DFT results

| compound | space group | system | theory | remark | energy of formation [eV] |
|---|---|---|---|---|---|
| cubic elpasolite Cs2NaYF6 | - | H_i^{0}, pure-element reservoirs, 30-atom supercell | PET-OMat-S+D3(BJ) (machine-learned potential) | - | 2.3 |
| GaAlP2 | P-4m2 | neutral Al vacancy, 32-atom cell, from the pure elements | PBEsol | - | 5.0 |
| Cu2InAlO4 | P-3m1, #164 | Cu_In^{0}, pure-element reservoirs, 32-atom supercell | PET-OMat-S (machine-learned potential) | - | 2.0 |
| Mg3GaAlO6 | R3m, #160 | V_Ga^{0}, pure-element reservoirs, 44-atom supercell | r2SCAN+D3(BJ) | doubtful: it includes the strain energy of another functional's geometry | 9.5 |
| Al5PAs2Sb2 | Cm, #8 | Sb_Al^{0} (next to 3 As and 1 Sb), pure-element reservoirs, 30-atom supercell | PET-OMAD-S (machine-learned potential) | - | 1.9 |
| CdO | P42/mnm | neutral O vacancy, 32-atom cell, O-rich | LDA | doubtful: it includes the strain energy of another functional's geometry | 2.8 |
| half-Heusler YPdSb | - | Pd_i^{0}, pure-element reservoirs, 24-atom supercell | PBE | - | 0.4 |
| Cd2Hg3Se2Te3 | Cm, #8 | F_i^{0}, pure-element reservoirs, 30-atom supercell | SevenNet-l3i5 (machine-learned potential) | - | -2.4 |
| KBi2 | Fd-3m, #227 | K_Bi^{0}, Bi-rich environment, 24 atoms per supercell | revPBE | doubtful: the k-mesh, or the interpolation on it, may be too coarse | 1.2 |
| Na3GdBr6 | R3, #146 | V_Na^{0} (site 3 of 3), pure-element reservoirs, 30-atom supercell | PBE | - | 4.3 |
| Hf2SeTe3 | P3m1, #156 | V_Te^{0} (site 3 of 3), pure-element reservoirs, 24-atom supercell | PBE+D3(BJ) | - | 1.3 |
| Nb2V2CN3 | Imm2, #44 | Vac_N^{0} (next to 3 Nb and 3 V), pure-element reservoirs, 32-atom supercell | SevenNet-0 (machine-learned potential) | - | 2.2 |
| β-Mg2P2O7 | C2/m, #12 | V_O^{0} (site 2 of 3), pure-element reservoirs, 33-atom supercell | PBEsol | doubtful | 3.9 |
| Na2SiO3 | Cm, #8 | V_Si^{0}, pure-element reservoirs, 36-atom supercell | MS2 | doubtful: it includes the strain energy of another functional's geometry | 11.9 |
| K2WO4 | C2/m | neutral W vacancy, 28-atom cell, from the pure elements | r2SCAN+D3(BJ) | doubtful: it includes the strain energy of another functional's geometry | 16.7 |
| Si2CGe | P3m1, #156 | Si_C^{0}, pure-element reservoirs, 36-atom supercell | LDA | - | -0.7 |